PBE run on InGa2Bi3 [P3m1], Sn substituting for Ga (site 1 of 2), 25% Sn finished: D(E) averaged from about 0.4 eV below to about 0.4 eV above EF = 0.250 states/eV per atom
PBE run on Hf-Zr-Pb compound Hf2Zr3Pb [P-6m2], substitutional titanium impurity at the zirconium site (next to 6 Hf and 6 Zr), Ti doping level: 8.33% finished: D(E) averaged from about 0.4 eV below to about 0.4 eV above EF = 0.918 states/eV per atom
WC run on VTaNbC3 [P3m1], Hf substituting for V, 1 in 4 finished: D(E) averaged from about 0.4 eV below to about 0.4 eV above EF = 0.392 states/eV per atom
PBEsol run on Fe-Co-Ni compound Fe3Co2Ni [P4/mmm], substitutional platinum impurity at the nickel site, Pt doping level: 25% finished: D(E) averaged from about 0.4 eV below to about 0.4 eV above EF = 0.926 states/eV per atom, spin polarization P close to the Fermi level = -60.68 %, total magnetization of the cell = 48.36 μB, largest on-site spin moment = 2.750 μB
PBEsol run on NiAs-type NiBi, substitutional antimony impurity at the bismuth site, Sb doping level: 6.25% finished: D(E) averaged from about 0.4 eV below to about 0.4 eV above EF = 0.614 states/eV per atom
PBEsol run on Hf5MnAs4 [C2/m] finished: D(E) averaged from about 0.4 eV below to about 0.4 eV above EF = 0.532 states/eV per atom, spin polarization P close to the Fermi level = 10.33 %, largest on-site spin moment = 1.784 μB
r2SCAN run on barium zirconium niobium oxide (Ba2ZrNbO6) [Fm-3m] (remark: doubtful) finished: D(E) averaged from about 0.4 eV below to about 0.4 eV above EF = 0.216 states/eV per atom
PBE+D3(BJ) run on TiMo2ReS8 [Pmm2], neutral Ti-on-Mo antisite (site 1 of 2), 24-atom cell finished: D(E) averaged from about 0.4 eV below to about 0.4 eV above EF = 0.309 states/eV per atom
PBE run on MnP-type NiSi finished: D(E) averaged from about 0.4 eV below to about 0.4 eV above EF = 0.294 states/eV per atom
LDA run on HgGeSb2 [R3m] finished: D(E) averaged from about 0.4 eV below to about 0.4 eV above EF = 0.352 states/eV per atom
PBE run on sodium scandium bismuth antimonide (NaScBi2Sb2) [Amm2], substitutional lead impurity at the bismuth site (8-fold site), Pb doping level: 25% finished: D(E) averaged from about 0.4 eV below to about 0.4 eV above EF = 0.405 states/eV per atom
r2SCAN+SOC run on L12 HfRh3, neutral hafnium-on-rhodium antisite defect, calculated in a cell of 32 atoms finished: D(E) averaged from about 0.4 eV below to about 0.4 eV above EF = 0.774 states/eV per atom